First-principles data

1. baddeleyite-type HfO2, C atom occupying an O lattice site complexed with a H interstitial, O site with 3 Hf ligands, mean bond length 2.08 Å, net spin moment 0 μB when the charge is +3 and 1 μB when it is +2, metastable geometry at charge +3: DD-r2SCAN (remark: it has rearranged away from the named sites; one charge is never the lowest (negative U); the host also self-traps holes; such values missed their lab check) vertical luminescence energy for valence-band hole capture, initial defect charge +2 0.53 eV
2. beta-Ga2O3 (space group C2/m), W on Ga's site, on the Ga site with 6 O neighbours at a mean 2.00 Å, net spin 2 μB at charge +1 and 3 μB at charge 0: HSE06 (remark: the host also self-traps holes; such energies were too low in their lab check) vertical luminescence energy for valence-band hole capture, initial defect charge 0 3.04 eV
3. monoclinic O2Zr, S atom occupying an O lattice site, O site with 3 Zr ligands, mean bond length 2.09 Å, net spin moment 0 μB when the charge is +6 and 1 μB when it is +5, metastable geometry at charge +5: HISS (remark: it has rearranged away from the named sites; one charge is never the lowest (negative U); an unsure charge correction; such values missed their lab check) vertical photoluminescence energy for electron capture at charge +6 0.54 eV, vertical excitation energy from the defect level to the CBM, initial charge state +5 2.48 eV
4. Si, Sc interstitial, spin state with total moment 2 μB for defect charge +1 and 3 μB for defect charge 0: HSE06 (remark: the spin is unsure; such energies were too low in their lab check) vertical photoluminescence energy for electron capture at charge +1 0.16 eV, vertical excitation energy from the defect level to the CBM, initial charge state 0 0.27 eV, vertical luminescence energy for valence-band hole capture, initial defect charge 0 0.87 eV, E_abs for hole photoemission to the valence band from q = +1 (vertical) 0.98 eV
5. sapphire (Al2O3), Pd atom occupying an Al lattice site, spin state with total moment 1 μB for defect charge -2 and 0 μB for defect charge -3: HISS (remark: such values missed their lab check) vertical photoluminescence energy for electron capture at charge -2 0.09 eV, vertical excitation energy from the defect level to the CBM, initial charge state -3 3.45 eV, vertical luminescence energy for valence-band hole capture, initial defect charge -3 5.99 eV, E_abs for hole photoemission to the valence band from q = -2 (vertical) 9.35 eV
6. α-quartz O2Si (space group P3_221), C atom occupying an O lattice site, M_tot = 1 μ_B at q = +1, M_tot = 2 μ_B at q = 0, metastable state at q = 0: DD-r2SCAN (remark: one charge is never the lowest (negative U); such values missed their lab check) vertical photoluminescence energy for electron capture at charge +1 0.82 eV, vertical excitation energy from the defect level to the CBM, initial charge state 0 6.71 eV, vertical luminescence energy for valence-band hole capture, initial defect charge 0 3.87 eV, E_abs for hole photoemission to the valence band from q = +1 (vertical) 9.76 eV
7. 4H-CSi, O atom occupying a C lattice site complexed with a Si vacancy, hk configuration, C(h) and Si(k) sites, total magnetic moment 1 μ_B for q = -1 and 0 μ_B for q = -2: DD-r2SCAN (remark: such values missed their lab check) vertical photoluminescence energy for electron capture at charge -1 0.57 eV, vertical excitation energy from the defect level to the CBM, initial charge state -2 1.38 eV, vertical luminescence energy for valence-band hole capture, initial defect charge -2 2.12 eV, E_abs for hole photoemission to the valence band from q = -1 (vertical) 2.93 eV
8. β-N4Si3, N vacancy, N site with 3 Si ligands, mean bond length 1.73 Å, net spin moment 0 μB when the charge is +3 and 1 μB when it is +2: r2SCAN (remark: one charge is never the lowest (negative U); such energies were too low in their lab check) vertical photoluminescence energy for electron capture at charge +3 2.68 eV, E_abs for hole photoemission to the valence band from q = +3 (vertical) 2.31 eV
9. wurtzite AlN (space group P63mc), Si on N's site, net spin 3 μB at charge +2 and 2 μB at charge +1: HSE06 (remark: the spin is unsure; such energies were too low in their lab check) vertical photoluminescence energy for electron capture at charge +2 3.18 eV, vertical excitation energy from the defect level to the CBM, initial charge state +1 4.64 eV, vertical luminescence energy for valence-band hole capture, initial defect charge +1 0.95 eV, E_abs for hole photoemission to the valence band from q = +2 (vertical) 2.42 eV
10. ordered Hf0.5Zr0.5O2 (space group Pc), W atom occupying a Hf lattice site, spin state with total moment 1 μB for defect charge -5 and 0 μB for defect charge -6: HSE06 (remark: one charge is never the lowest (negative U); the same atoms are lower as another defect; a lower electronic state was found; an unsure charge correction; the host also self-traps holes; such energies were too low in their lab check) vertical luminescence energy for valence-band hole capture, initial defect charge -6 4.44 eV
11. Ge, substitutional Cr atom, spin state with total moment 2 μB for defect charge 0 and 3 μB for defect charge -1: HSE06 (remark: may be a broken-symmetry spin state; such energies were too low in their lab check) vertical photoluminescence energy for electron capture at charge 0 0.32 eV, vertical excitation energy from the defect level to the CBM, initial charge state -1 0.58 eV, vertical luminescence energy for valence-band hole capture, initial defect charge -1 0.22 eV, E_abs for hole photoemission to the valence band from q = 0 (vertical) 0.47 eV